Simulation summary

[GGA-PBEsol] TiIr₂In [P4/mmm, no. 123], neutral antisite Ti on the Ir sublattice (Ti_Ir), supercell size: 32 atoms, reference: pure elements: defect formation energy = 0.76 eV
[HSE] LiAuP₂ [C2/m, no. 12], Zn replacing Au (Zn_Au), sublattice concentration 1/12 (remark: doubtful: it includes the strain energy of another functional's geometry): substitution energy = 0.87 eV
[HISS+SOC] CaTcF₆(110) slab [Fm3̄m, no. 225], thickness t = 8.8 Å: work function = 5.72 eV
[HSE] Fr₂ZnTe₂ [C2/c, no. 15], As replacing Te (As_Te), sublattice concentration 1/12: calculated gap between filled and empty levels = 1.218 eV, net spin moment of the cell = 1 μB, largest spin moment on one atom = 0.441 μB
[DFT-LDA] MgCdZn₆S₈ [P4̄2m, no. 111], Bi replacing Zn (Bi_Zn) (site 1 of 3), sublattice concentration 1/12 (remark: doubtful): net spin moment of the cell = 0.003 μB, largest spin moment on one atom = 0.001 μB
[HSEsol] Hf₄NbN₄(001) slab [I4/m, no. 87], thickness t = 9.1 Å: calculated band gap = 0.00 eV
[PET-OMat-S (machine-learned potential)] Cr₂₃C₆ [Fm3̄m, no. 225], Mo replacing Cr (Mo_Cr) (3-fold site), sublattice concentration 1/23: substitution energy = 0.72 eV
[HSE] AuCu2Zn [I-4m2]: density of states within about 0.2 eV of the Fermi level = 0.231 states/eV per atom, mean Fermi velocity = 14.10 10⁵ m/s
[GGA-PBEsol] Ba₂Ag₃ZnAl₄ [P4̄m2, no. 115], neutral vacant Al site (Va_Al) (site 1 of 3), supercell of 30 atoms: density of states within about 0.4 eV of the Fermi level = 0.603 states/eV per atom
[r²SCAN] NbRuPt₂ [P4/mmm, no. 123], neutral H at an interstitial site (Hᵢ), supercell size: 32 atoms, reference: pure elements: defect formation energy = 0.63 eV
[r²SCAN] In3AsSSe2 [Pmn21]: energy of formation = -0.60 eV per atom
[optB88-vdW] YRhAl₄Ge₂(112̄0) slab [R3̄m, no. 166], thickness t = 4.1 Å (remark: doubtful: it includes the strain energy of another functional's geometry): surface energy = 1.25 J/m²
[GGA-PBEsol] CaNi₂Cu₄ [I4/mmm, no. 139], Fe replacing Ni (Fe_Ni), sublattice concentration 1/8: density of states within about 0.4 eV of the Fermi level = 0.625 states/eV per atom, spin polarisation near the Fermi level = -17.80 %, net spin moment of the cell = 3.468 μB, largest spin moment on one atom = 2.674 μB
[r²SCAN] GaAl3P2As2 [P3m1], (11-20) surface, 9.8 Å film: surface energy = 0.81 J/m²
[HSE] VSnO₂ [R3̄m, no. 166], Pb replacing Sn (Pb_Sn), doped with 14.3% lead: density of states within about 0.4 eV of the Fermi level = 0.097 states/eV per atom, spin polarisation near the Fermi level = 0.18 %, net spin moment of the cell = 13.82 μB, largest spin moment on one atom = 1.698 μB
[r²SCAN] MgW4Ir5 [P4/mmm]: lattice constant a = 2.792 Å, lattice constant c = 19.13 Å